Computed values

r²SCAN+rVV10 predicts that a surface O atom (bonded to H and Al, and to Ta of the adsorbate; donating 2 H bonds to O; 0.4 Å above the adsorbate-free surface's top heavy atom) beside intact adsorbed TaF5 on hydroxylated α-Al2O3(0001) termination with 15.3 μ-OH/nm² (θ = 0.73 nm⁻²) (remark: a bond of the surface opens) has an O–H bond length of 1.00 Å, an O–Al bond length of 1.96 Å, an interatomic distance of the O-Ta bond (substrate to adsorbate) of 2.10 Å and a shortest donated H···O hydrogen-bond length of 1.87 Å.

r²SCAN ΔSCF on r²SCAN+rVV10 geometries gives an F atom (bonded to Hf; one of 2 alike) of intact adsorbed HfF4 on surface-hydroxylated m-HfO2(-111) (2.3 OH_t and 2.3 OH_br per nm²) (θ = 0.76 nm⁻²) (remark: its lab check passed, but had no case like this) a F 1s core-level binding energy (CLBE, from the surface's pre-adsorption vacuum level, aligned to one measured peak) of 689.34 eV.

ωB97M-V//ωB97X-D3(BJ) gives the gas-phase dissociation IrCp(CO)(OH2)⁺ → Ir(CO)(OH2) + Cp⁺ (remark: not checked against measurements) a ΔE_diss(0 K) of 5.00 eV.

r²SCAN with HSE06 band edges gives Ta incorporated on the Ga sublattice in GaP (dopant-favourable growth limit, (Δμ_Ta, Δμ_Ga) = (-1.85, -0.85) eV with respect to the elements) (remark: not checked against measurements) a defect formation energy of the +2 charge state for E_F at the valence band edge of 1.82 eV, a defect formation energy of the +1 charge state for E_F at the valence band edge of 2.15 eV, a defect formation energy of the 0 charge state for E_F at the valence band edge of 2.94 eV, a defect formation energy of the -1 charge state for E_F at the valence band edge of 5.04 eV, a defect formation energy of the -2 charge state for E_F at the valence band edge of 7.42 eV and a defect formation energy of the -3 charge state for E_F at the valence band edge of 10.35 eV.